Calculated properties

| Compound | Case | Method | Remark | Arrhenius activation energy of molecular desorption at 250 °C [eV] | log10 k_des (k_des in s⁻¹) for desorption of the intact molecule at 150 °C | log10 k_des (k_des in s⁻¹) for desorption of the intact molecule at 250 °C | log10 k_des (k_des in s⁻¹) for desorption of the intact molecule at 350 °C |
|---|---|---|---|---|---|---|---|
| a-SiO₂ (4.1 OH/nm²) | Mo(CO)6 adsorbed on a full inhibitor layer of methanesulfonic acid (bound by MeSO3H + OH* → CH3SO3* + H2O; 3.4 per nm²), 1.45 nm² periodic slab model | transition-state theory on HSE06-D3(BJ)//r²SCAN+rVV10 | not checked against measurements; one patch of a glass that a learned potential made; the slab has a lower form; with estimated vibrations | 0.56 | 9.7 | 11.0 | 11.9 |